Simulation summary

SiSSe (P21/c) by r2SCAN+D3(BJ) -> median energy of the optical transitions 6.854 eV
Ga$_5$H$_9$ (No. 107), at 2 gigapascals by TASK -> median energy of the optical transitions 6.281 eV
Tl2RbAsF6 (Fm-3m), on the lattice of Cs2RbAsF6 by PBEsol -> median energy of the optical transitions 7.399 eV
B$_3$InN$_2$P$_2$ (No. 25), ε$_{biax}$ = -1.5% in the (010) plane by mBJ -> median energy of the optical transitions 2.598 eV
Cs$_2$FGaH$_4$ (No. 123), lattice parameters set to Cs$_2$AlH$_4$F values by r²SCAN -> median energy of the optical transitions 8.610 eV
CuGaMg$_2$Se$_4$ (No. 82), at 6 gigapascals by r²SCAN -> median energy of the optical transitions 6.294 eV
magnesium boron nitride (No. 123), ε$_{biax}$ = +2% in the (001) plane by r²SCAN -> median energy of the optical transitions 7.536 eV, energy relative to the unstrained cell 7.092 meV/atom, mean in-plane stress, positive in tension 5.352 GPa
Ba$_3$In$_2$O$_6$ (No. 139) by PBEsol -> median energy of the optical transitions 7.093 eV